At the r2SCAN meta-GGA level, Mg4Sn (space group Imma) shows a principal EFG component V_zz at the Sn site of -0.90 ×10²¹ V/m² and a (V_xx − V_yy)/V_zz at the Sn site of 0.98.
At the r2SCAN meta-GGA level, BaSrZn2O2Se2 (space group P3m1) shows an electron effective mass of 0.23 mₑ.
According to r2SCAN meta-GGA, V2Ni2Ga (space group Cmmm) has a Ni NQCC (absolute value) of 7.85 MHz, a highest NQR transition frequency for Ni of 3.99 MHz, a principal EFG component V_zz at the Ga site of 6.96 ×10²¹ V/m², a (V_xx − V_yy)/V_zz at the Ga site of 0.29, a Ga NQCC (absolute value) of 28.8 MHz and a highest NQR transition frequency for Ga of 14.6 MHz.
At the r2SCAN meta-GGA level, monoclinic Sr2ZnWO6 shows a calculated minimum vertical gap between the valence and conduction bands of 3.61 eV and a calculated band-gap energy (incl. SOC) of 3.33 eV.
According to r2SCAN+rVV10, Rb2BeHfSe4 (space group Fddd) has a convex hull distance ΔE_hull of 64 meV per atom, an atomization energy per atom of 4.23 eV atom⁻¹, a mass per unit volume of 4.49 g/cm^3 and a formation energy per atom including spin-orbit coupling of -1.348 eV atom⁻¹.
At the r2SCAN+U level, CeGdCl3 (space group C2/m) shows an average Bader volume per Ce atom of 29.0 Å³, an average Bader volume per Gd atom of 23.9 Å³ and an average Bader volume per Cl atom of 30.1 Å³.
At the r2SCAN meta-GGA level, MgCr5S8 (space group I-4m2) shows a shear modulus of 33.8 GPa, an elastic modulus (E) of 89.7 GPa, a Poisson's coefficient ν of 0.33, a mass per unit volume of 3.48 g/cm^3, a bulk modulus of 83.0 GPa and a Ranganathan–Ostoja-Starzewski anisotropy index of 0.78.
According to r2SCAN meta-GGA, V6FePt (space group Amm2) has a J_s of 0.16 T and a spin polarisation P(E_F) of 15 %.
At the r2SCAN+rVV10 level, Rb4Y3ScTe8 (space group R-3m) shows a principal EFG component V_zz at the Y site of 0.64 ×10²¹ V/m², a (V_xx − V_yy)/V_zz at the Y site of 0.27, a principal EFG component V_zz at the Sc site of -0.105 ×10²¹ V/m², a (V_xx − V_yy)/V_zz at the Sc site of 0.00, a Sc NQCC (absolute value) of 0.561 MHz and a highest NQR transition frequency for Sc of 0.120 MHz.
At the r2SCAN+U level, CsBa2Fe2F11 (space group I4/mmm) shows a heat of formation of -3.33 eV atom⁻¹.
According to r2SCAN meta-GGA, BaNi5InP2 (space group P4/mmm) has a mean Bader charge on barium atoms of 1.33 e, a mean Bader charge on nickel atoms of -0.06 e, a mean Bader charge on indium atoms of 0.51 e and a mean Bader charge on phosphorus atoms of -0.77 e.
According to r2SCAN meta-GGA, CaNi3 (space group R-3m) (remark: metallic, and in good metals electrons carry most of the heat) has a Pugh's ductility index (B/G) of 2.16, a longitudinal speed of sound of 5.45 km/s, a transverse wave speed c_T of 2.92 km/s, a Debye velocity of 3.26 km/s, a θ_D of 401 K and a theoretical minimum κ_L of 1.1 W/m·K.
According to r2SCAN meta-GGA, Hf6CN (space group P-31c) has a heat of formation of -0.76 eV atom⁻¹.
According to r2SCAN meta-GGA, RbSb(SO4)F2 (space group Pna21) has a S–O nearest-neighbor distance of 1.45 angstrom, a Sb–F nearest-neighbor distance of 1.94 angstrom and a Rb–F nearest-neighbor distance of 2.88 angstrom.
According to r2SCAN meta-GGA, MgAu5Zn4 (space group P4/mmm) has a single-crystal elastic constant C11 of 136 GPa, a single-crystal elastic constant C12 of 119 GPa, a single-crystal elastic constant C13 of 118 GPa, a single-crystal elastic constant C33 of 135 GPa, a single-crystal elastic constant C44 of 54.4 GPa and a single-crystal elastic constant C66 of 55.0 GPa.
At the r2SCAN meta-GGA level, BaAgAl3 (space group I4mm) shows a volume of 23.5 Å³/atom.
According to r2SCAN meta-GGA, Cu8SnS8 (space group P-4m2) has a reflectance at a wavelength of 450 nm of 17 %, a reflectance at a wavelength of 550 nm of 13 %, a reflectance at a wavelength of 633 nm of 11 % and a reflectance at a wavelength of 650 nm of 11 %.
According to r2SCAN+rVV10, Rb2ScInBr6 (space group R-3) has a mean Bader charge on rubidium atoms of 0.87 e, a mean Bader charge on scandium atoms of 1.92 e, a mean Bader charge on indium atoms of 0.75 e and a mean Bader charge on bromine atoms of -0.74 e.
At the r2SCAN+rVV10 level, Fr3Hg2Cl2F5 (space group I4/mmm) shows a heat of formation of -2.13 eV atom⁻¹.
According to r2SCAN meta-GGA, BaScCo4P4 (space group P4/mmm) has an unscreened plasma energy of the conduction electrons of 3.63 eV, a lowest unscreened intraband plasma energy over electric-field directions of 2.29 eV, a lowest bulk plasmon energy of 22.18 eV, a solar-weighted absorptance of an optically thick sample of 48 %, a luminous transmittance of a 10 nm thick film of 37 % and a width of the energy range where the principal components of Re ε differ in sign of 0.00 eV.
At the r2SCAN meta-GGA level, Sc2ZnGa9 (space group P4/mmm) shows a real permittivity ε′ at 633 nm of -30 and an ε″(633 nm) of 36.
According to r2SCAN meta-GGA, Ti8Mo2Rh (space group C2/m) has a real permittivity ε′ at 633 nm of -1.8 and an ε″(633 nm) of 25.
At the r2SCAN meta-GGA level, Hf3TiSb2As2 (space group P3m1) shows a heat of formation of -0.90 eV atom⁻¹.
At the r2SCAN+U+rVV10 level, Fr3Co2Cl8 (space group R-3m) shows an average Bader volume per Fr atom of 42.0 Å³, an average Bader volume per Co atom of 12.0 Å³ and an average Bader volume per Cl atom of 34.4 Å³.